Task: estimate the r2SCAN+rVV10 result for a free-standing (110) film of 8 cation layers cut from cubic (Fm-3m) HfO2 (bare) (remark: not checked against measurements; the film left that phase as it relaxed, and what it became depends on the search).
Answer: interlayer spacing between cation layers 1 and 2 (numbered from the surface, averaged over both faces) 1.236 Å, interlayer spacing between cation layers 2 and 3 (numbered from the surface, averaged over both faces) 2.377 Å, interlayer spacing between cation layers 3 and 4 (numbered from the surface, averaged over both faces) 1.432 Å and interlayer spacing between cation layers 4 and 5 (numbered from the surface, averaged over both faces) 2.184 Å

Task: estimate the GGA-PBEsol result for CaPdCd (space group Pnma) (r²SCAN meta-GGA geometry, axes labelled c, a, b from longest to shortest).
Answer: ballistic-limit conductance per cross-sectional area, current crossing the (111) plane 0.501 ×10¹⁵ S/m²

Q: What does r2SCAN+rVV10//rev-vdW-DF2 give for CH3NCH2(a) → CH3NCH(a) + H(a) on RhAl(110)-Al/Rh (remark: the same calculation in rev-vdW-DF2 missed its lab check)?
A: The activation energy from the adsorbed reactant is 0.15 eV and the apparent activation energy relative to the gas-phase reactant is -1.32 eV.

Q: What does HSE06 ΔSCF on r2SCAN+rVV10 geometries give for a surface Ga atom (bonded to 4 O, and to O of the adsorbate; 2.6 Å below the adsorbate-free surface's top heavy atom) beside intact adsorbed EtOH on amorphous InGaZnO4 with 6.9 OH per nm² (coverage 0.86 per nm²) (remark: its lab check passed, but had no case like this; one small patch, and a learned potential made the glass; the surface is metastable, as it has a lower form)?
A: The binding energy offset of the gallium 2p3/2 photoemission peak from the substrate's own peak is 0.53 eV.

Q: What does r2SCAN+rVV10 give for HNEt2 adsorbed on α-cristobalite SiO2(101) with 2.4 OSiMe3 and 2.4 OH per nm² (adsorbed as the whole molecule, 0.61 per square nanometre) (remark: distant slab atoms move, so it may depend on the cell's size; one of several forms of this termination)?
A: The Q_Bader(adsorbate), net is 0.06 e and the change in vacuum level on adsorption is -0.33 eV.

Task: estimate the ωB97M-V/C-PCM//B3LYP-D4 result for the oxidative attack of HOCl on the Si–Si bond of Si(OH)3–SiH3 (a cluster representing silicon) in water (concerted oxidation with 3 additional explicit waters, etchant concentration 1 mol L⁻¹) (remark: this method missed its lab check; the change with temperature is unreliable).
Answer: log10 of the reaction rate per bond in 1/s from the Eyring equation at 80 °C with 1 M etchant -0.4

Q: What does GGA-PBEsol give for LaIr3B2 (space group P6/mmm) (structure optimized with r2SCAN)?
A: The (ρ₀λ)_a, constant mean free path is 22.6 ×10⁻¹⁶ Ω m², the (ρ₀λ)_c, constant mean free path is 10.1 ×10⁻¹⁶ Ω m² and the product of bulk resistivity and electron mean free path ρ0λ (constant λ, conductivity averaged over directions) is 16.0 ×10⁻¹⁶ Ω m².

Q: What does rev-vdW-DF2 give for an ordered monolayer of the carboxylic acid C19H38O2 (R-COOH → RCOO* + ½ H2, R = octadecyl) on pristine Mo(110) (surface density 4.77 molecules per nm², 1 in each cell) (remark: this kind of calculation missed its lab check; a carboxylate has bent over, and binds through its carbon too)?
A: The film thickness from the topmost atom of the uncoated substrate to the topmost atom of the monolayer, ignoring hydrogen is 20.9 Å.

Task: estimate the r2SCAN on r2SCAN+rVV10 geometries result for a freestanding rutile-type TiO2 (P42/mnm) nanosheet with (100) faces and a thickness of 6 cation layers (2×2 lateral supercell (A = 54 Å²), top and bottom surfaces each carrying 3 HF) (remark: not checked against measurements; these methods wrongly put other TiO2 phases below rutile).
Answer: excess energy over bulk rutile (space group P42/mnm) and isolated HF at 0 K -90.9 meV per cation

Task: estimate the r2SCAN ΔSCF on r2SCAN+rVV10 geometries result for a surface Ru atom (bonded to 2 H and 9 Ru; level with the adsorbate-free surface's top heavy atom; one of 3 alike) beside reacted NEt3 (turned into C6H16N (with H from the slab, with no bond to the surface)) on Ru(0001) with 1 ML of H in fcc sites (areal coverage of 0.99 per square nanometer) (remark: its lab check passed, but had no case like this; other products may be lower).
Answer: Ru 3d5/2 XPS peak position on a Fermi-referenced binding-energy scale calibrated with one measured line 279.71 eV, binding energy offset of the ruthenium 3d5/2 photoemission peak from the substrate's own peak -0.28 eV, initial-state contribution to the Ru 3d5/2 core-level shift relative to the substrate peak -0.22 eV and final-state contribution to the Ru 3d5/2 core-level shift relative to the substrate peak -0.06 eV

Task: estimate the r2SCAN+rVV10 result for Al0.83Sc0.17N (wurtzite), In content 8.33% of cation sites (0 GPa, Al36Sc8In4N48 quasirandom supercell, single configuration) (remark: not checked against measurements).
Answer: unit-cell edge length a 3.212 Å and c-axis length 5.069 Å

Task: estimate the ωB97X-D3(BJ) result for gaseous Os(OH)3⁺ (triplet, cation of: trihydroxoosmium).
Answer: ZPVE 1.107 eV, lowest harmonic vibrational frequency 182 cm⁻¹ and highest harmonic vibrational frequency 3747 cm⁻¹

Task: estimate the RPBE//r2SCAN+rVV10 result for the reaction O-MoCl4* + H2O → O-MoCl3(OH)* + HCl (co-reactant's ligand exchange; following O-H* + MoCl5 → O-MoCl4* + HCl; the grafted Mo is bonded to one O of the surface) on hydroxylated α-Al2O3(0001) with 15.3 bridging OH/nm² (surface cell area 1.37 nm²) (remark: not checked against measurements).
Answer: E_ads before reaction (negative = bound) -0.29 eV, reaction energy after desorption of the gaseous product, relative to the separated reactants 0.28 eV, reaction energy to the adsorbed product state, referenced to the separated reactants, before desorption 0.06 eV and energy required to desorb the gaseous product 0.23 eV

Q: What does rev-vdW-DF2 give for TiHN adsorbed on N/Ti-terminated TiN(100)?
A: The closest Ti(ads)–N(surf) contact is 1.95 Å, the shortest Ti-Ti bond length at the adsorbate/surface interface is 2.75 Å, the closest H(ads)–Ti(surf) contact is 1.95 Å, the closest N(ads)–Ti(surf) contact is 1.92 Å, the r(Ti–H) within the adsorbate is 1.83 Å and the r(Ti–N) within the adsorbate is 1.71 Å.

Task: estimate the ωB97M(2)//PBE0-D3(BJ) result for the gas-phase reaction RhCp(C2H4)2 + H2 → RhH(C2H4)2 + CpH (remark: not checked against measurements; the saddle lies below the separated products; oxidative addition wasn't searched).
Answer: enthalpy of activation at 298 K (one step, relative to separated reactants) 180.9 kJ/mol

Q: What does HSE06-D3(BJ)//r2SCAN+rVV10 give for the reaction SiHCl3(g) → SiHCl2* + Cl* (dissociative adsorption) at two neighbouring rebonded atoms at a step's foot (bare Ge and bare Ge) on stepped silicon (001)-(2×1) surface, rebonded SB edge structure, all other surface sites capped by H (surface cell area 4.73 nm²) (remark: r2SCAN+rVV10 missed its lab check on barriers)?
A: The activation barrier relative to the adsorbed state is 0.21 eV, the apparent activation energy (TS relative to the separated reactants) is -0.36 eV, the Ea,rev is 1.70 eV and the overall reaction barrier, maximum energy rise from any state to a subsequent state is 0.21 eV.

Q: What does r2SCAN-D4//PBE0-D3(BJ) give for the gas-phase reaction MoH2Cp2 → MoH2Cp + Cp (remark: not checked against measurements; a ground state's spin is unsure)?
A: The enthalpy of reaction at 298 K is 470.9 kJ/mol.

Q: What does CCSD(T)//ωB97X-D3(BJ) give for dissociative electron attachment to gas-phase WBr4 yielding WBr3⁻ + Br (remark: not checked against measurements)?
A: The Eth (thermochemical, 0 K) is 1.09 eV.

Q: What does transition-state theory on ωB97M(2)//PBE0-D3(BJ) give for the gas-phase reaction Zr(NEtMe)(OMe)3 → Zr(NHMe)(OMe)3 + C2H4 (remark: not checked against measurements)?
A: The log10 of the HPL rate constant k∞ in s⁻¹ at 200 °C is -17.2, the log10 of the HPL rate constant k∞ in s⁻¹ at 300 °C is -11.7 and the log10 of the HPL rate constant k∞ in s⁻¹ at 400 °C is -7.9.

Q: What does r²SCAN give for a Ga atom (bonded to 5 O; to 4 O without the defect; 2.49 Å from the defect) at interstitial H (charge -1; as a hydroxyl; nearest metals Ga at 2.2 Å, Zn at 2.2 Å, Ga at 2.5 Å, Zn at 2.6 Å and In at 3.1 Å) in a-In–Ga–Zn–O with cation ratio In:Ga:Zn = 4:2:3 (remark: such values missed their lab check; a learned potential made the glass; metals trap two of the electrons, and in HSE06 such forms are almost never as stable as charge +1; includes a lasting rearrangement of the glass)?
A: The ⁷¹Ga quadrupolar coupling constant C_Q is -7.7 MHz and the EFG asymmetry parameter η is 0.82.

Q: What does r²SCAN give for Al replacing Zr complexed with the O vacancy in monoclinic ZrO2 (charge +1, on the O site with 3 Zr at 2.05 to 2.16 Å, atom: O with 1 Al at 1.92 Å and 2 Zr at 2.05 to 2.09 Å, 1.9 Å from the defect)?
A: The net Bader charge on O in the ground state is -1.41 e and the O Bader charge variation ΔQ with respect to the perfect lattice is -0.11 e.

Q: What does optB88-vdW//r2SCAN+rVV10 give for the reaction MoCp2H2 → MoH(C5H5)2* + H* (MoCp2H2 = bis(cyclopentadienyl)dihydridomolybdenum) at a full inhibitor layer of butanethiol (bound by BuSH → C4H9* + S* + ½ H2; 2.7 per nm²), less one molecule per cell, on bare W(110) (1.48 nm² cell) (remark: not checked against measurements; the inhibitors move aside, over an unknown barrier)?
A: The reaction energy to the adsorbed products, relative to the separated reactants is -2.91 eV.

Q: What does transition-state theory on optB88-vdW//r2SCAN+rVV10 give for the reaction [CHO2]* + HfCl4 → Cl* + [CHO2]HfCl3 at a full inhibitor layer of HCOOH (bound by HCOOH + NH2* → CHO2* + NH3; 4.3 per nm²) on amorphous Si3N4 with 4.3 NH2 and 4.3 NH per nm² (1.16 nm² cell, gas at 10 Pa) (remark: not checked against measurements; its edge-sharing tetrahedra may be unusually reactive; one patch of a glass that a learned potential made; the slab has a lower form; with estimated vibrations)?
A: The base-10 logarithm of the per-site net rate in s⁻¹ at 150 °C, assuming no competing reactions is -13.3, the base-10 logarithm of the per-site net rate in s⁻¹ at 250 °C, assuming no competing reactions is -8.5 and the base-10 logarithm of the per-site net rate in s⁻¹ at 350 °C, assuming no competing reactions is -5.7.

Q: What does LAK on r2SCAN geometries give for an In atom (neighbours O at 2.07, 2.11, 2.12, 2.17 and 2.17 Å; nearest metal Zn at 2.95 Å; 3.2 Å from the defect) at interstitial H (charge 0; as H on metal; nearest metals Zn at 1.9 Å, Zn at 2.2 Å, Zn at 2.7 Å, Zn at 2.7 Å and Zn at 2.9 Å) in indium zinc oxide (amorphous, 1 In per 3 Zn) (remark: a learned potential made the glass; the isotropic part lacks core polarization; this form is never the stable one in HSE06)?
A: The a_iso(¹¹⁵In) is -31.7 MHz, the A_min(¹¹⁵In) (hyperfine principal value of smallest magnitude) is -31.0 MHz, the ¹¹⁵In A-tensor principal value (middle by absolute value) is -31.3 MHz and the ¹¹⁵In hyperfine coupling tensor principal component (largest in magnitude) is -33.0 MHz.

Q: What does HSE06 (partly with r2SCAN force constants) + T-matrix and Boltzmann transport give for the As interstitial in cubic diamond (C) (q = +1, S = 2/2, without phonon–carrier scattering, n_def = 1×10²⁰ cm⁻³) (remark: the same calculation in r2SCAN missed its lab check on dopants that give free carriers; leaves out scattering by the defect's spin or reorientation; from a small supercell, whose images affect the defect strongly)?
A: The mean phonon-defect scattering rate at 4 THz (force-constant perturbation only) is 2.2 ns⁻¹, the mean phonon-defect scattering rate at 6 THz (force-constant perturbation only) is 18 ns⁻¹, the mean phonon-defect scattering rate at 8 THz (force-constant perturbation only) is 170 ns⁻¹, the mean phonon-defect scattering rate at 12 THz (force-constant perturbation only) is 150 ns⁻¹, the mean phonon-defect scattering rate at 16 THz (force-constant perturbation only) is 190 ns⁻¹ and the mean phonon-defect scattering rate at 24 THz (force-constant perturbation only) is 140 ns⁻¹.

Q: What does r2SCAN-D4//ωB97X-D3(BJ) give for gaseous Sn(GeH3)Cl3 (name: trichloro(germyl)tin) (remark: not checked against measurements)?
A: The ionization energy without geometry relaxation is 10.12 eV, the adiabatic ionization energy (AIE) is 9.61 eV, the EA_v is 0.75 eV, the EA_adiab is 2.01 eV and the vertical detachment energy (VDE) of the anion is 3.35 eV.

Q: What does transition-state theory on PBE0-D3(BJ) with Lindemann falloff give for the gas-phase reaction Al(CH3CH(CH2)CH3)2F → AlH(CH3CH(CH2)CH3)F + CH3C(CH2)CH3 (remark: the same calculation in ωB97M-V missed its lab check on main-group rates; the saddle lies below the separated products)?
A: The log10 of the rate coefficient in s⁻¹ at 300 °C with N2 as bath gas at 100 Pa is 2.5.

Task: estimate the HSE result for interstitial O in a stack of monoclinic ZrO2(010) between TiN(001) electrodes with 5.5 extra O per nm² (interface 1, 2.5 Å from the electrode's surface plane, 9.2×10¹³ /cm²) (remark: one site in one model; not checked against measurements).
Answer: E^f at EF of the metal electrode, vs. O2 molecules -1.94 eV

Task: estimate the ωB97M-V//ωB97X-D3(BJ) result for the gas-phase dissociation InMe2(CH2Ph)⁺ → InMe(CH2Ph) + CH3⁺ (remark: not checked against measurements).
Answer: E_diss at 0 K 5.44 eV

Q: What does RPBE//r2SCAN+rVV10 give for MoO2Br2 adsorbed on bare Co(0001) surface (0.84 nm² surface unit cell) (remark: not checked against measurements; the adsorbed molecule has a nearly broken bond)?
A: The molecular adsorption energy, E(surface + molecule) − E(surface) − E(molecule) is -0.68 eV.

Q: What does PBE0-D3(BJ)/SMD//B3LYP-D4 with no outer waters give for the aqueous conversion of [In(C6H4NO2)(H2O)4]²⁺ (octahedral, singlet, ligand bound by 1 carboxyl O and 1 ring N) to [In(C6H4NO2)(H2O)5]²⁺ (capped trigonal prismatic, singlet, ligand bound by 1 carboxyl O and 1 ring N) (balanced by liquid water; ligand, in any protonation state: picolinate) (remark: not checked against measurements)?
A: The change in standard Gibbs free energy at 25 °C is 16.3 kJ/mol.

Q: What does TASK give for Sn_Ga with added F near the a-Al2O3/a-InGaZnO4 interface (z = 0.6 Å into amorphous InGaZnO4, with z = 0 at interface 1) (remark: one site in one model; shallow levels aren't counted)?
A: The thermodynamically stable charge state for all Fermi levels in the gap of amorphous InGaZnO4 is 0.00 e.